First-principles data

Compound  Functional  Result
H/Si3Ge3/H slab (ε = +1%, electron sheet density ns = 6×10¹² cm⁻²)  Ours   (LDA, rigid bands)  electric-field-induced band gap shift -182 meV
Cl–Si2–Br slab at a strain of −1.5% and a hole doping level of 8×10¹² cm⁻²  VASP (PBE, rigid bands)  electric-field-induced band gap shift -15 meV; gate voltage Vg -1.44 V; capacitance equivalent thickness 1.56 nm
H|Ge2|CN at +3% strain with 19×10¹² holes per cm²  VASP (PBE, rigid bands)  electric-field-induced band gap shift -44 meV; gate voltage Vg -1.57 V
H/Si3/H slab under 1% compressive strain with a sheet hole density of 1.5×10¹³ cm⁻²  Quantum ESPRESSO (PBE, charged gate)  electric-field-induced band gap shift -14 meV; capacitance equivalent thickness 1.72 nm
F|Ge1Si1Ge2Si1|F at −3% strain with 8.3×10¹² electrons per cm²  Ours   (LDA, rigid bands)  electric-field-induced band gap shift -47 meV; capacitance equivalent thickness 1.92 nm
H|Si3|Cl at −2.5% strain with 19.5×10¹² electrons per cm²  VASP (PBE, rigid bands)  electric-field-induced band gap shift -45 meV
F|Si3|CH3 at +2.1% strain with 17×10¹² holes per cm²  VASP (PBE, rigid bands)  electric-field-induced band gap shift 15 meV